Calculated properties

crystal & space group & method & bulk elastic modulus [GPa] \\
\hline
Hg₆SSe₄Te & P3m1 & PET-MAD-S 1.6 (machine-learned potential) & 46 \\